First-principles data

Calculations on MoO2Cl2 adsorbed on a full inhibitor layer of (dimethylamino)trimethylsilane (bound by SiMe3(NMe2) + H* → SiC3H9* + C2H7N; 2.7 per nm²) on a-Al2O3 with an OH site density of 7.2 sites/nm² (cell footprint 1.11 nm², gas pressure set to 10 Pa) with transition-state theory on optB88-vdW//r²SCAN+rVV10 (remark: not checked against measurements; one patch of a glass that a learned potential made; the slab has a lower form; with estimated vibrations) yield a log₁₀ of the equilibrium fractional surface coverage of the undissociated molecule at 400 °C, reactions excluded of -7.5.
Calculations on Mn on Ga's site in wurtzite GaN (P63mc) (charge -1, 5 unpaired electrons, no free-carrier scattering, 1e20 defects/cm³, averaged over directions) with PBEsol (partly with r²SCAN force constants) + T-matrix and Boltzmann transport (remark: the same calculation in r2SCAN missed its lab check on dopants that give free carriers; the defect's scattering is probably a little low; leaves out scattering by the defect's spin or reorientation) yield a 200 K lattice thermal conductivity of 243 W m⁻¹ K⁻¹, a 400 K lattice thermal conductivity of 118 W m⁻¹ K⁻¹ and a 600 K lattice thermal conductivity of 78.6 W m⁻¹ K⁻¹.
With LAK, we obtain for nickel silicide (NiSi2) (No. 225) (geometry optimized at the r²SCAN level) a G/A (ballistic) across (001) of 0.492 ×10¹⁵ S/m², a G/A (ballistic) across (110) of 0.521 ×10¹⁵ S/m² and a G/A (ballistic) across (111) of 0.550 ×10¹⁵ S/m².
Calculations on a Cl atom (in ClMoO2; bonded to Mo, and to Zn of the surface) of the adsorbed product of the step MoO2Cl2 → MoO2Cl* + Cl* on clean (10-10) surface of wurtzite ZnO (adsorbate coverage of 0.75 per nm²) with r²SCAN on r²SCAN+rVV10 geometries (remark: the product may have lower forms) yield a Bader effective charge of chlorine in the ground state of -0.56 e, a q_Bader(Cl) with the core hole (hole charge included) of 0.07 e and a gain in QTAIM electron population of the adsorbate due to the core hole (exaggerates the charge transfer) of 0.33.
Calculations on the reaction SiHCl2Br(g) → SiHClBr(g) + Cl(g) with r²SCAN-D4//ωB97X-D3(BJ) (remark: not checked against measurements) yield a bond dissociation energy at 0 K of 4.55 eV.
With r2SCAN, we obtain for an Mo atom dissolved interstitially in amorphous W4N (largest-void insertion with ionic relaxation, mean of the per-site values) (remark: a learned potential made the glass) a q_Bader(Mo) at the energy minimum of 0.50 e, a Bader volume of Mo at its equilibrium site of 13.9 Å3, a magnetic moment of Mo at its equilibrium site of 0.0 μ_B and a dNN of Mo at its relaxed site of 2.07 Å.
Calculations on substitutional F at the O site in a-InGaZnO with In:Ga:Zn = 1:3:6 (oxygen position formerly bound to zinc at 1.92 and 1.97 Å, gallium at 2.03 Å and indium at 2.23 Å, Fermi level at the bottom of the conduction band, relative to half a molecule each of F2 and O2) with HSE06 (relaxed in HSE06) (remark: a learned potential made the glass; not checked against measurements; one site in one model; a lower form of another sort isn't counted) yield a ΔEf (charge +1) of -0.41 eV.
Calculations on CF4 on hydroxylated monoclinic ZrO2(-111) with 4.5 bridging OH per nm² (intact molecule, surface coverage 0.75 nm^-2) with HSE06-D3//r²SCAN+rVV10 (remark: not checked against measurements) yield an adsorption energy E_ads (negative = exothermic) of -0.27 eV.
With LAK on r²SCAN geometries, we obtain for a Ga atom (neighbours O at 1.83, 1.83, 1.85 and 1.89 Å; nearest metal Ga at 2.87 Å; 2.71 Å from the defect) at interstitial H (charge 0; as H on metal; nearest metals Zn at 1.8 Å, Ga at 2.7 Å, Zn at 2.9 Å, In at 2.9 Å and In at 3.2 Å) in amorphous In-Ga-Zn oxide (In:Ga:Zn = 1:1:2) (remark: a learned potential made the glass; the structure isn't a minimum in HSE06; the isotropic part lacks core polarization; this form is never the stable one in HSE06) an isotropic ⁶⁹Ga hyperfine interaction A_iso of -26.7 MHz, a smallest-magnitude ⁶⁹Ga A-tensor principal value of -25.9 MHz, a ⁶⁹Ga hyperfine coupling Ayy (intermediate-magnitude principal value) of -26.7 MHz and a ⁶⁹Ga hyperfine principal value (largest in magnitude) of -27.4 MHz.
Calculations on Mn guest atoms at the symmetric (10-12)[1-210] tilt boundary of hcp Ru (substitutional (Ru replaced), solute loading 2.92 atoms per nm²) with r²SCAN + Landauer transport (remark: this method missed its lab check on pure metals' clean boundaries; what a magnetic solute adds depends strongly on the functional; the functionals differ on the solute's moment; may not be converged) yield a spin-up specific resistance of 1.07 fΩ m² and a spin-down areal resistance of 1.10 fΩ m².
With r²SCAN on r²SCAN+rVV10 geometries, we obtain for an O atom (bonded to C, and to Ir of the surface) of intact adsorbed HCOOH on Ir(111) surface with a 1/4 ML (2×2) oxygen overlayer in fcc hollow sites (adsorbate coverage of 0.98 per nm²) a Bader effective charge of oxygen in the ground state of -1.16 e, a q_Bader(O) with the core hole (hole charge included) of -0.71 e and a gain in QTAIM electron population of the adsorbate due to the core hole (exaggerates the charge transfer) of 0.55.
With HSE06 on r²SCAN geometries, we obtain for a Zn atom (bonded to 5 O; to 6 O without the defect; 2.43 Å from the defect) at an O vacancy (charge +2; the missing O was bonded to 2 In and 2 Zn; nearest metals In at 2.0 Å, Zn at 2.4 Å, In at 2.7 Å, Zn at 2.8 Å and In at 3.4 Å) in amorphous oxide with a metal composition of In:Ga:Zn = 4:1:1 (remark: such values missed their lab check; a learned potential made the glass; includes a lasting rearrangement of the glass) a ⁶⁷Zn quadrupolar coupling constant C_Q of 20.8 MHz.
With r²SCAN+rVV10, we obtain for wurtzite AlN with 50% Sc on the cation sublattice ((0001) thin film under -3% biaxial strain, one quasirandom Al24Sc24N48 supercell) (remark: this method missed its lab check) an εxx^∞ (x ⊥ c) of 5.27 and an ε∞,∥ of 5.53.
Calculations on one impact of a neutral 25 eV He atom on bare (100) face of W (incident along the normal, on a line that passes 1.87 Å from W at the top and 0.60 Å from W 1.5 Å below the top, slab at 0 K, at the moment of the greatest force on the projectile) with RPBE on r²SCAN geometries (remark: not checked against measurements; one trajectory, not a mean) yield a P.E. w.r.t. the resting slab and a non-interacting projectile of 17.98 eV.
With r2SCAN, we obtain for substitutional N at the O site in a-InGaZnO with In:Ga:Zn = 1:1:4 (Fermi level at the conduction band edge, reference states ½N2 and ½O2, oxygen site with original nearest neighbors Ga (1.82 Å) and Zn (1.90, 1.94 Å)) (remark: a learned potential made the glass; not checked against measurements, and a related check on crystals missed; one site in one model) a ΔEf (charge +1) of 5.23 eV and a ΔEf (charge -1) of 4.15 eV.
With PBE0-D3(BJ) on r²SCAN+rVV10 geometries, we obtain for the reaction B-N + HF → B-F + H-N of one molecule with one B-N bond in amorphous sp²-BN (attack on the B of an BN3 unit at one 1.48 Å bond chosen for a low saddle point, leaving N shared by 3 B at 102° and 143° to that bond) (remark: not checked against measurements; the glass is a bond-switching model) a relative energy ΔE of the reactant complex (free gas + empty glass = 0) of -0.44 eV.
With RPBE, we obtain for a Si dangling bond (backed by three Si) near the interface of HfO2 on Si(001) (0.6 Å into the Si from interface 1, the upper (001) face of Si against HfO2, total charge 0, reaction: Si• + H2 → Si-H + H) (remark: one path at one site in one model; the released atom ends up bonded, not free; the same calculation in HSE06 missed its lab check) an energy of the initial state with respect to the neutral dangling bond plus free H2 of 0.63 eV, an apparent reaction barrier measured from the isolated neutral dangling bond and gaseous H2 of 1.65 eV, an energy of the final state with respect to the neutral dangling bond plus free H2 of 0.90 eV and a reaction energy from isolated reactants to isolated products of 1.51 eV.
Calculations on the tetragonal (P42/nmc) phase of HfO2 doped with Mg on 3.12% of cation sites, with 1.56% of the O sites vacant for charge compensation (on a (001) polar-phase template at -3% epitaxial strain, in its own energetically favored orientation, one Hf31MgO63 quasirandom configuration) with LDA (remark: not checked against measurements; the tetragonal cell is distorted, and is tetragonal only on average) yield a shortest pseudocubic lattice parameter of 4.826 Å, an intermediate pseudocubic lattice parameter of 5.019 Å and a maximum pseudocubic lattice parameter of 5.172 Å.
With r²SCAN-D4//ωB97X-D3(BJ), we obtain for the gas-phase dissociation InMePh → InMe + Ph (remark: not checked against measurements) a bond dissociation energy at 0 K of 1.48 eV.
Calculations on reacted Pt(MeCp)Me3 (split into C3H9Pt (on Si and Ti) and C6H7 (on Ti)) on bare (001) surface of C54-TiSi2 (adsorbate coverage of 0.64 per nm²) with r²SCAN on r²SCAN+rVV10 geometries (remark: the thin slab distorts; the surface is metastable, as it has a lower form; other products may be lower) yield a work function of the adsorbate-covered surface of 3.51 eV.
Calculations on a complex of a F atom occupying an O lattice site and a N atom occupying an O lattice site in indium gallium zinc oxide (InGaZnO4) (No. 10) (Ga and Zn ordered in rows, charge +1, spin 1/2, on the O site with 2 Ga and 2 Zn at a mean 2.03 Å and the O site with 3 In and 1 Zn at a mean 2.12 Å, about Cs symmetry, nucleus: F with 1 Zn at 2.20 Å and 3 In at 2.29 to 2.30 Å, part of the defect, 2.86 Å from the atom with the most spin) with HSE06 (remark: in a test radical the isotropic part was over 25% off the all-electron value) yield a principal fluorine-19 hyperfine coupling closest to zero of 4.46 MHz, an intermediate-magnitude principal value of the ¹⁹F hyperfine tensor of 5.41 MHz, a largest-magnitude principal value of the ¹⁹F hyperfine tensor of 45.9 MHz and a core-polarisation correction to a_iso(¹⁹F) of -7.33 MHz.
Calculations on an O atom (neighbours Ga at 1.87 Å (which has 3 O), Ga at 1.95 Å (5 O), Ga at 1.95 Å (4 O); 1.91 Å from the defect) at an O vacancy holding one H (charge 0; as H on metal; the missing O was bonded to 3 Ga; nearest metals Ga at 1.2 Å, Ga at 1.8 Å, Ga at 2.5 Å, Ga at 3.1 Å and Ga at 3.2 Å) in amorphous Ga2O3 (a-Ga2O3) with LAK on r²SCAN geometries (remark: not checked against measurements; a learned potential made the glass; this form is never the stable one in HSE06) yield an isotropic component of the ¹⁷O hyperfine tensor of -38.8 MHz, a smallest-magnitude principal component of the oxygen-17 hyperfine interaction of -24.0 MHz, a ¹⁷O hyperfine tensor eigenvalue of second-largest magnitude of -24.5 MHz and a ¹⁷O hyperfine principal value (largest in magnitude) of -67.9 MHz.
With r²SCAN+rVV10, we obtain for polar o-HfO2 co-doped with cation-site Gd (3.12%) and anion-site F (1.56%) (fully relaxed, single Hf31GdO63F SQS) a unit-cell volume per cation site of 33.36 Å3 and an average polar anion displacement relative to the fluorite structure of 0.285 Å.
Calculations on CO on the bare (110) surface of rutile TiO2 (intact molecule, surface coverage 0.87 nm^-2) with r²SCAN+rVV10 yield a shortest adsorbate–surface C–Ti distance of 2.41 Å and a maximum adsorption-induced C–O bond length change of -0.006 Å.
With HSE06 on r²SCAN geometries, we obtain for an O atom (bonded to 2 In and 2 Ga; 3.90 Å from the defect) at interstitial H (charge +1; as a hydroxyl; nearest metals In at 2.5 Å, In at 2.6 Å, Ga at 2.6 Å, In at 2.6 Å and In at 2.7 Å) in amorphous In-Ga-O with In:Ga = 2:1 (remark: such values missed their lab check; a learned potential made the glass) a C_Q (e²qQ/h) of ¹⁷O of 2.06 MHz.
With PBE0-D3(BJ)//ωB97X-D3(BJ), we obtain for the gas-phase dissociative ionization e⁻ + Mo(CO)5(PH3) → Mo(CO)4(PH3)⁺ + CO + 2 e⁻ (remark: not checked against measurements) a thermochemical reaction threshold ΔE(0 K) of 9.48 eV.
With LAK with a full core hole on r²SCAN geometries, we obtain for an O atom (neighbours Zn at 1.90 Å (which has 4 O), Zn at 1.96 Å (4 O), In at 2.18 Å (5 O), In at 2.44 Å (6 O); 1.56 Å from the defect) at an O vacancy (charge +2; the missing O was bonded to 3 In and 2 Zn; nearest metals In at 2.0 Å, In at 2.4 Å, Zn at 2.5 Å, Zn at 2.7 Å and In at 2.7 Å) in amorphous In-Zn-O with In:Zn = 1:1 (1 eV broadening applied, energy calibrant: measured ZnO peak) (remark: such values missed their lab check; a learned potential made the glass) an onset energy of the oxygen K-edge NEXAFS spectrum at the 0.25 Mb level of 531.54 eV, an intensity-weighted mean energy of the O K-edge absorption (528–548 eV) of 538.28 eV, an O K-edge NEXAFS peak position (1st of 2) of 533.0 eV and an absorption peak position E_peak at the O K edge (peak 2 of 2) of 537.6 eV.
Calculations on a single substitutional Pt impurity in the surface plane of Mo(110) with rev-vdW-DF2 (remark: this method missed its lab check on pure metals) yield a substitutional formation energy E_form (Pt supplied by solid platinum, Mo removed to solid molybdenum) of -0.93 eV and a segregation energy ΔE_seg referenced to a like site 4.4 Å beneath the surface (negative values favour this site) of -1.27 eV.
With r²SCAN on r²SCAN+rVV10 geometries, we obtain for a C atom (bonded to 2 H, N and C; one of 3 alike) of gaseous (tert-butylimido)tris(ethylmethylamido)tantalum (Ta(NtBu)(NEtMe)3) (single molecule in vacuum) a Bader effective charge of carbon in the ground state of 0.40 e, a q_Bader(C) with the core hole (hole charge included) of -0.73 e and a range (max − min) of C 1s shifts over like atoms in the initial-state approximation of 0.11 eV.
Calculations on gaseous Ga(hfac)⁻ (doublet, anion of: (hexafluoroacetylacetonato)gallium) with ωB97X-D3(BJ) yield a center-to-ligand Ga-O separation of 1.964 Å and a bond angle ∠(O–Ga–O) of 92 degrees.
With r2SCAN, we obtain for an O atom (bonded to 4 In at 2.15 to 2.36 Å) in amorphous In-Ga oxide (In:Ga = 3:1) (defect-free, quenched sample 3) (remark: such values missed their lab check; a learned potential made the glass) a C_Q (e²qQ/h) of ¹⁷O of 2.96 MHz and a ηQ of 0.71.
With r²SCAN+rVV10, we obtain for antipolar Pbca-ZrO2 with 12.5% of the host cations replaced by germanium (fully relaxed, single Zr28Ge4O64 SQS) (remark: not checked against measurements) a computed bandgap energy (counting any defect levels) of 3.89 eV.